Computed values

- gaseous Zn(OAc), name: (acetato)zinc: G0W0@ωB97X-D3(BJ)//ωB97X-D3(BJ) (remark: not checked against measurements) binding energy of occupied level 7 (counted from the highest, with levels of like energy grouped) 13.8 eV, binding energy of occupied level 8 (counted from the highest, with levels of like energy grouped) 14.5 eV, binding energy of occupied level 9 (counted from the highest, with levels of like energy grouped) 15.9 eV, binding energy of occupied level 10 (counted from the highest, with levels of like energy grouped) 15.9 eV, binding energy of occupied level 11 (counted from the highest, with levels of like energy grouped) 16.0 eV, binding energy of occupied level 12 (counted from the highest, with levels of like energy grouped) 17.4 eV
- (111) surface of copper, initially bare, with 6.1 fluorine atoms added per square nanometer, recoil ejection of CuF from the surface, outward-normal kick to the whole CuF group incl. shared ligands, 9 Cu-Cu and 2 F-Cu bonds to the surface, Cu 1.44 Å below the highest atom, 0.66 nm² cell, 0 K, single trajectory at 5.356 eV recoil: r2SCAN molecular dynamics (remark: may be off, as the trajectory didn't conserve energy well) force pulling the CuF back (at 15.46 fs) 1.79 eV/Å, force pulling the CuF back (at 31.11 fs) 1.57 eV/Å, force pulling the CuF back (at 47.9 fs) 1.54 eV/Å, force pulling the CuF back (at 70.34 fs) 1.37 eV/Å, force pulling the CuF back (at 93.23 fs) 0.87 eV/Å, force pulling the CuF back (at 119.38 fs) 0.55 eV/Å
- oxygen ingress at the (10-10) face of ruthenium, adsorbed oxygen at 4.3 atoms per nm² (3 per cell), only the most loosely bound atom leaving the adlayer, from its most favorable surface site to its most favorable site at most 2.15 Å below the surface: r2SCAN+rVV10 + harmonic transition-state theory on rescaled rev-vdW-DF2 geometries and vibrations (remark: not checked against measurements; rough, as the saddle is mainly a motion of other atoms; the saddle leads to a state with another adatom moved) log10 of the rate constant in s⁻¹ (200 °C) -23.2, log10 of the rate constant in s⁻¹ (300 °C) -16.9, log10 of the rate constant in s⁻¹ (400 °C) -12.4
- TiN (#225), interstitial vanadium diffusion: r²SCAN (remark: not checked against measurements) migration barrier (in all three dimensions) 0.32 eV, solution energy at the highest saddle (against bulk V) 8.42 eV
- CuAu-I ordered In0.5Ga0.5As, platinum substitutional on gallium (Pt_{Ga}), In and Ga in alternate (001) planes (the real alloy is mostly random), charge -1, atom: In with 4 As at 2.63 to 2.65 Å, 4.1 Å from the defect: r²SCAN Bader charge of In (ground state) 0.69 e, change in the Bader charge of In (from the perfect crystal) -0.02 e
- reaction cyclo[C(CHC)CCHCHCH]* → cyclo[C(CH)CCHCHCH]* + C* on Al-terminated Ni2Al3(10-11): optB88-vdW//rev-vdW-DF2 (remark: not checked against measurements) reaction energy (each species adsorbed separately) -0.22 eV
- Ge (Fd-3m), ordered alloy with Mg on 1 of 16 Ge sites, neutral Ge15Mg cell of symmetry F-43m, in tension along [111], other stresses relaxed: RPBE true tensile stress (at 15% tensile strain) 8.45 GPa, true tensile stress (at 17.5% tensile strain) 8.67 GPa, true tensile stress (at 20% tensile strain) 8.41 GPa
- second transition state in the aqueous cleavage of the Si-P bond of Si(OH)3-PH2 (a cluster model of phosphorus-doped silicon) by water, 3 further explicit waters, in pure water, associative path; at this point: Si-P breaks and H transfer: B3LYP-D4/C-PCM Si-P distance (bond to the leaving group) 2.980 Å, magnitude of the imaginary frequency 151 cm-1
- wurtzite AlN (P63mc), Ni on Al's site, charge -1, spin 1, about Cs symmetry: r2SCAN on HSE06 geometries net spin on all the Al atoms 0.04 electrons, net spin on all the N atoms 0.34 electrons, net spin on all the Ni atoms 1.62 electrons
- HfZrO4 (Pc), C on O's site next to Ga on Hf's site, polar orthorhombic phase, Hf and Zr in alternate (001) planes, charge +1, on the O site with 2 Hf at 2.12 to 2.24 Å and 2 Zr at 2.15 to 2.26 Å, atom: Zr with 6 O at 2.03 to 2.27 Å and 1 C at 2.36 Å, 2.3 Å from the defect: HSE06 ΔSCF on r2SCAN geometries (remark: such values missed their lab check, which had only other elements) core-level Zr 3d binding-energy shift (relative to the perfect crystal) -0.66 eV
- Cl grain boundary diffusion along the Σ9 (221)[1-10] symmetric tilt boundary in fcc Rh: RPBE (remark: the same calculation in r2SCAN missed its lab check) migration barrier of the pair of substitutional Cl and a vacancy on Rh sites (along [1-10]) 1.33 eV, migration barrier of the pair of substitutional Cl and a vacancy on Rh sites (along [11-4]) 1.33 eV, migration barrier of the Cl interstitial or interstitialcy (along [1-10]) 0.49 eV, migration barrier of the Cl interstitial or interstitialcy (along [11-4]) 2.08 eV
- gas-phase dissociative electron attachment e⁻ + Ni(CO)2(NCMe) → Ni(CO)(NCMe)⁻ (rearranged) + CO, NCMe: acetonitrile: ωB97M-V//ωB97X-D3(BJ) (remark: not checked against measurements; the double hybrid and the other functionals disagree) thermochemical threshold energy at 0 K 0.74 eV
- gas-phase dissociative electron attachment e⁻ + VCl3(NEt2) → VCl2(NEt2)⁻ + Cl: ωB97M-V//ωB97X-D3(BJ) (remark: not checked against measurements) thermochemical threshold energy at 0 K 1.28 eV
- Ta2N (#162), one He atom captured by the N monovacancy, energetically most favorable N site: r2SCAN+rVV10 on rescaled r2SCAN geometries (remark: not checked against measurements) log10 of the vacancies per host atom needed to trap half of the He (100 °C) -16.0, log10 of the vacancies per host atom needed to trap half of the He (400 °C) -9.0, log10 of the vacancies per host atom needed to trap half of the He (800 °C) -5.7
- gas-phase protolysis NbH3Cp2 + HCl → NbH2Cp2Cl + H2: PW6B95-D3(BJ)//ωB97X-D3(BJ) (remark: the same calculation in ωB97M-V missed its lab check on transition metals' reaction enthalpies) reaction enthalpy at 298 K -72.8 kJ/mol
- zinc-blende AlAs (#216), defect pair of an arsenic monovacancy and hydrogen in an interstitial position (V_{As}–H_{i}), charge +2, C3v symmetry, local vibrational mode: the 2nd highest of 3, a bend or wag of H across its bond to Al, 2-fold degenerate: r²SCAN share of the mode's kinetic energy (on the defect's H) 0.88, share of the mode's kinetic energy (on an Al 1.66 Å from the defect's H) 0.07
- zinc-blende InP (#216), defect pair of a cadmium substitutional on indium and phosphorus on the indium site (Cd_{In}–P_{In}), charge -1, C1 symmetry, local vibrational mode: the 2nd highest of 10: RPBE at r2SCAN's lattice harmonic wavenumber (64-site cell, one k-point) 391 cm-1
- β-Si3N4(10-10) with NH2 and NH coverages of 4.5 and 4.5 nm⁻², etch step (*N)3Si(NH2) + HCl(g) → (*N)2SiCl(NH2) + *NH (HCl breaking the Si-N back bond), cell area 1.32 nm²: r2SCAN+rVV10 zero-point correction to the reaction energy (from the separated reactants to the product) 0.14 eV
- isolated Sc atom on substrate-free 1H-MoSe2 single layer with two side-by-side through-thickness Se divacancies: rev-vdW-DF2 on r2SCAN+rVV10 geometries (remark: the same calculation in r2SCAN+rVV10 missed its lab check) binding energy (at its deepest site, against the free atom, positive if bound) 5.58 eV, energy relative to the free atom (at the transition state for passing through) -4.18 eV, energy relative to an adatom on the pristine sheet (at its deepest site) -3.70 eV, energy relative to an adatom on the pristine sheet (at the transition state for passing through) -2.29 eV
- HCN on the (001) face of Al/Cu-terminated η2-CuAl in the b < c < a setting: rev-vdW-DF2 (remark: this method missed its lab check) adsorption energy (negative if bound) -1.39 eV, formation energy (against CH4(g), NH3(g) and H2(g)) 1.82 eV
- clean GaP(001)-2×4 with mixed dimers, reaction AsH2C(CH3)3(g) → AsHC(CH3)3* + H* (dissociative adsorption; AsHC(CH3)3 goes to the Ga atom and H to the P atom) at the two atoms of one dimer (bare Ga and bare P), 2.36 nm² cell: r2SCAN+rVV10 (remark: charges from the smooth valence density) Bader charge of the reacting Ga atom at the transition state 0.40 e, Bader charge of the reacting P atom at the transition state -0.72 e, Bader charge of the reacting As atom at the transition state 0.33 e, Bader charge of the reacting H atom at the transition state 0.02 e
- AlEt3 adsorbed on fluorinated bixbyite Y2O3(111), with 3.1 bridging F per nm², intact molecule, surface coverage 0.52 nm^-2: r2SCAN+rVV10 (remark: not checked against measurements; counts from the monomer, though the vapour can be largely dimers) adsorption energy (negative if bound) -2.73 eV
- Ni(iPr-amd)2 adsorbed on Ni/Si-terminated NiSi(111) precovered with 3.9 I per nm², 1.54 nm² cell, iPr-amd: N,N'-diisopropylacetamidinate: rev-vdW-DF2 (remark: this method missed its lab check on clean surfaces; the clean surface was searched harder than the layer; it binds differently on the clean surface) change in adsorption energy from the clean surface (positive if weaker) 2.14 eV
- wet chemical oxidation of the In-P bond in InP (cluster model In(OH)2(H2O)-PH2) by aqueous H2O2, 1 further explicit water, etchant at 1 mol/L, an alternative to the lowest path found, multistep oxidation: ωB97M-V/SMD//B3LYP-D4 (remark: this method missed its lab check; probably too high, as this functional overestimates saddles with a long O-O bond; the metal has fewer neighbors than in many solids, so may react far more easily than its film; the metal may hold too few waters; ωB97M-V's barriers on metals are below measured ones) Gibbs energy barrier at 25 °C (largest rise from the reactants or any minimum reached first) 134.5 kJ/mol
- extra O atom at an interstitial site near the amorphous Al2O3/amorphous InGa3Zn2O8 interface, 0.2 Å into amorphous Al2O3 from interface 1, bonded to 1 Ga + 1 O at charge +1 and to 2 Ga + 1 Zn at charge -2: r²SCAN (remark: one site in one model; its depth differs with its charge; the same calculation in HSE06 missed its lab check) transition level above valence band of amorphous InGa3Zn2O8 (0/-2) 1.21 eV
- ZrO2:(Ba,Ta) in the polar Pca2₁ phase, on 6.25% and 12.5% of cation sites respectively, at zero stress, single quasirandom Zr26Ta4Ba2O64 supercell without domain walls, tensor axes: 1 long axis, 3 along P (P = 0 in fluorite): r²SCAN (remark: not checked against measurements) piezoelectric constant d33 -2.6 pm/V, piezoelectric constant d31 -10.8 pm/V, piezoelectric constant d32 -4.7 pm/V, piezoelectric constant d15 -7.4 pm/V, piezoelectric constant d24 6.3 pm/V, piezoelectric constant d33,f of a clamped film (along c) -6.24 pm/V
- oxidation of the Si–H bond in the silicon cluster model SiH(SiH3)F–H by HO2⁻ in aqueous solution, multistep oxidation in 1 M etchant with 3 extra explicit solvent waters: LC-ωPBE-D3(BJ)/SMD//B3LYP-D4 (remark: this method missed its lab check) Gibbs energy barrier at 25 °C (largest rise from the reactants or any minimum reached first) 90.4 kJ/mol, log10 of the Eyring rate per bond in s⁻¹ (25 °C, 1 mol/L of etchant) -3.0
- bare (-111) surface of monoclinic ZrO2, surface Zr atom (bonded to 6 O, and to N of the adsorbate; 1.1 Å below the adsorbate-free surface's top heavy atom; one of 4 alike) beside the adsorbed product of the step Hf(NMe2)3* → Hf(NMe2)2* + NMe2* (earlier: Hf(NMe2)4 dissociates at its bond to NMe2), 0.75 nm⁻² coverage: PBEsol ΔSCF on r2SCAN+rVV10 geometries (remark: its lab check passed, but had no case like this; the product may have lower forms; less sure for a transition metal in a compound) core-level Zr 3d5/2 binding-energy shift (relative to the substrate's own line) -0.15 eV
- product complex of the gas-phase ligand exchange Nb(N(CH3)2)5 + AlH(CH3)2 → NbH(N(CH3)2)4 + Al(N(CH3)2)(CH3)2, 2S+1 = 1: r2SCAN-D4//ωB97X-D3(BJ) (remark: not checked against measurements) enthalpy at 298 K relative to the separated reactants -156.2 kJ/mol
- α-cristobalite SiO2(101) surface with 4.9 single silanol groups per nm², O atom (in C4H13N2O3Si; bonded to 2 O) of the adsorbed product of the step O-SiH(NMe2)2* + O3 → O-Si(NMe2)2(OOOH)* (earlier: SiH(NMe2)3 binds at O-H and loses NMe2 as HNMe2), 0.61 nm⁻² coverage: r2SCAN ΔSCF on r2SCAN+rVV10 geometries (remark: not checked against measurements; the product may have lower forms; less sure, as electrons probably drifted into a level that the hole pulls down) core-level O 1s binding-energy shift (relative to O bonded to 2 O in gaseous O3) -6.67 eV, final-state (screening) part of the O 1s shift (relative to O bonded to 2 O in gaseous O3) -2.40 eV
- c-BN, aluminum in an interstitial position (Al_{i}), charge state +1, free-carrier scattering neglected, defect concentration 1 × 10²⁰ cm⁻³: PBEsol (partly with r2SCAN force constants) + T-matrix and Boltzmann transport (remark: the same calculation in r2SCAN missed its lab check on dopants that give free carriers; the defect's scattering is probably a little low; from a small supercell, whose images affect the defect strongly) mean phonon-defect scattering rate (3 THz) 6.4 ns⁻¹, mean phonon-defect scattering rate (4 THz) 44 ns⁻¹, mean phonon-defect scattering rate (6 THz) 390 ns⁻¹, mean phonon-defect scattering rate (8 THz) 260 ns⁻¹, mean phonon-defect scattering rate (12 THz) 310 ns⁻¹, mean phonon-defect scattering rate (16 THz) 230 ns⁻¹
- amorphous Ga-Zn mixed oxide with a molar Ga-to-Zn ratio of 1:5, O atom (bonded to 2 Ga and 1 Zn; 3.00 Å from the defect) at an O vacancy holding two H (charge +2; as one H on metal and a hydroxyl; the missing O was bonded to 1 Ga and 3 Zn; nearest metals Ga at 1.8 Å, Zn at 1.9 Å, Zn at 2.5 Å, Ga at 3.2 Å and Zn at 3.2 Å): LAK on r2SCAN geometries (remark: such values missed their lab check; a learned potential made the glass) quadrupole coupling C_Q of ¹⁷O 4.52 MHz